Calculated properties

An O atom (bonded to 2 In and 1 Ga; 2.74 Å from the defect) at an O vacancy (charge +2; the missing O was bonded to 2 Ga and 1 Zn; nearest metals Zn at 1.6 Å, Ga at 2.3 Å, Ga at 2.3 Å, Ga at 2.6 Å and Ga at 3.2 Å) in non-crystalline InGaZnO4 was studied in LAK on r2SCAN geometries (remark: such values missed their lab check; a learned potential made the glass), where its ¹⁷O quadrupolar coupling constant C_Q equals 3.61 MHz.